DFT results

clean Cu(110), reaction H2O → OH* + H* (dissociative adsorption), cell cross-section 1.08 nm² parallel to the surface by r2SCAN+rVV10 -> R(H-O) in the transition-state geometry, bond broken 1.39 Å, lower bound on the imaginary vibrational wavenumber of the transition state 1350 cm^-1
adsorbate-free monoclinic WO3(001), reaction N2H4 → NHNH2* + H* (dissociative adsorption), cell cross-section 1.08 nm² parallel to the surface by r2SCAN+rVV10 (remark: charge probably enters the slab's conduction band, so it's sensitive to the k-mesh and method) -> transition-state interatomic distance of the H–O bond made in the reaction 1.13 Å, transition-state interatomic distance of the N–W bond made in the reaction 2.67 Å, R(H-N) in the transition-state geometry, bond broken 1.39 Å, lower bound on the imaginary vibrational wavenumber of the transition state 328 cm^-1
hydroxyl-covered (0001) face of hexagonal La2O3 with an areal density of 10.0 OH nm⁻², reaction O-H* + O-La(OH)2* → (O)2La(OH)* + H2O (condensation; following O-H* + LaCp3 → O-La(C5H5)2* + CpH and then O-La(C5H5)2* + H2O → O-La(C5H5)(OH)* + CpH and then O-La(C5H5)(OH)* + H2O → O-La(OH)2* + CpH; the grafted La is bonded to one O and two OH of the surface), cell cross-section 1.20 nm² parallel to the surface by r2SCAN+rVV10 -> transition-state interatomic distance of the H–O bond made in the reaction 1.08 Å, R(O-H) in the transition-state geometry, bond broken 1.42 Å, transition-state interatomic distance of the La–O bond broken in the reaction, smaller of two values 2.61 Å, R(La-O) in the transition-state geometry, longer of the two bonds broken 4.04 Å, lower bound on the imaginary vibrational wavenumber of the transition state 57 cm^-1
α-cristobalite SiO2(101) with 4.9 single silanols per nm², reaction O-Co(iPr-amd)* + H2O + H2O → O-Co(OH)* + HiPr-amd + H2O (co-reactant's ligand exchange; following O-H* + Co(iPr-amd)2 → O-Co(iPr-amd)* + HiPr-amd; the grafted Co is bonded to one O and one OH of the surface; iPr-amd = N,N'-diisopropylacetamidinato), 1.63 nm² cell by r2SCAN+rVV10 (remark: the reference surface isn't in its lowest form; the reference surface relaxed to a lower form) -> transition-state interatomic distance of the H–O bond made in the reaction 1.28 Å, transition-state interatomic distance of the H–N bond made in the reaction 1.25 Å, transition-state interatomic distance of the Co–O bond made in the reaction 1.96 Å, transition-state interatomic distance of the O–H bond broken in the reaction, smaller of two values 1.14 Å, R(O-H) in the transition-state geometry, longer of the two bonds broken 1.25 Å, transition-state interatomic distance of the Co–N bond broken in the reaction, smaller of two values 1.97 Å